Calculated properties

| crystal | space group | system | method | remark | result |
|---|---|---|---|---|---|
| AlH3 | Cmcm | neutral H vacancy (site 2 of 4), 72-atom cell, Al-rich | DFT-HSE06 | doubtful: it includes the strain energy of another functional's geometry | formation energy 1.34 eV |
| ZrCoSi | P2_1/m | (010) facet, 3.8 Å thick layer | SG4 | doubtful: it includes the strain energy of another functional's geometry | surface energy 2.57 J/m² |